Computed values

ThFeCo3Sn3Sb9 in R3
functional: r²SCAN+rVV10
bulk modulus: 100 GPa

ScNb3O6 in R-3c, No. 167
functional: DFT-HSE06
volume: 12 Å³ per atom